First-principles data

the Ni1 O6 Sr1 Te1 (11-20) surface (space group P312, trigonal) (film thickness 5.0 Å) was studied in LDA+U+SOC, where its IP equals 7.46 eV.

Within TPSS, Bi2 Cs1 K2 Li1 Rb2 (space group R-3m, rhombohedral) is found to have a volume of 43.8 Å3/atom.

Al2 La1 Si2 (space group P-3m1, trigonal) was studied in r2SCAN meta-GGA, where its a equals 4.228 Å and its unit-cell edge length c equals 7.041 Å.

Within DFT (PBEsol), Co1 Sc1 Zr2 (space group Pnma, orthorhombic) is found to have a density of electronic states g(E) within roughly 0.4 eV on either side of the Fermi level of 1.118 states/eV per atom, a shear modulus (VRH average) of 31.48 GPa, a Hill Young's modulus EH of 85.30 GPa, a Poisson's ratio (Hill) of 0.355, a vL (polycrystal) of 4.785 km/s and an isotropic aggregate VS of 2.269 km/s.

Within BEEF-vdW, Mn substituting for Ge (site 1 of 5) in Ge7C (space group Pmm2) (1 in 56) is found to have a density of electronic states g(E) within roughly 0.4 eV on either side of the Fermi level of 0.100 states/eV per atom, a spin polarisation of the electronic states near the Fermi level of 16.24 %, a total magnetic moment per cell of 3.292 μ_B and a largest on-site spin moment of 3.354 μ_B.

Within HSE06 hybrid DFT, a (100) film of Br2 H1 Tl1 (ca. 7 Å thick, in the ordered crystal's own setting) is found to have a theoretical energy band gap of 3.60 eV.

Sb2 Sc6 W1 (space group P-62m, hexagonal) was studied in MACE-MPA-0 (machine-learned potential), where its enthalpy of formation equals -0.45 eV atom⁻¹.

La3MnGaS7 (space group P63) was studied in DFT (PBEsol) (remark: not the ground state), where its largest on-site spin moment equals 4.177 μ_B.

Within HSE06 hybrid DFT, the Cd1 Mg1 O6 Zn4 (100) surface (space group C2/m, monoclinic) (film thickness 19.5 Å) is found to have a theoretical energy band gap of 2.35 eV.

Within HSE06 hybrid DFT, Rb2 Te5 (space group C2/m, monoclinic) is found to have a volume of 40.6 Å3/atom.

Within HSE06 hybrid DFT, the ordered Zr0.5Ti0.5O2 (100) surface (space group P-42_1m, tetragonal) (film thickness 11.8 Å) is found to have an IP of 8.49 eV.

Within DFT (PBEsol), Ag replacing Rh (AgRh) in Ir5 Rh1 (space group Amm2, orthorhombic) (substitution level 1/6) is found to have a density of electronic states g(E) within roughly 0.4 eV on either side of the Fermi level of 1.223 states/eV per atom.

Co1 Rh2 (space group P-3m1, trigonal) was studied in PET-OMat-S (machine-learned potential), where its C44 equals 104.7 GPa, its Poisson's ratio (Hill) equals 0.266, its vL (polycrystal) equals 5.893 km/s, its isotropic aggregate VS equals 3.329 km/s and its Debye characteristic temperature from elastic data equals 466.6 K.

Within PBEsol+DMFT, Fe2NiGa (space group P4/mmm) is found to have a long-time d-shell moment in the paramagnet (maximum over sites) of 1.856 μ_B and a largest instantaneous d-shell magnetic moment of 2.355 μ_B.

A sheet of Nb2 Pt1 Te6 (space group C2/m, monoclinic) (2-layer-thick film) was studied in HSE06 hybrid DFT, where its density of electronic states g(E) within roughly 0.2 eV on either side of the Fermi level equals 0.198 states/eV per atom.

Within BEEF-vdW, Cs6 O1 Te2 (space group Fm-3m, cubic) is found to have a theoretical largest spacing between adjacent energy levels near the Fermi level of 1.766 eV and a theoretical energy gap between occupied and unoccupied states of 1.766 eV.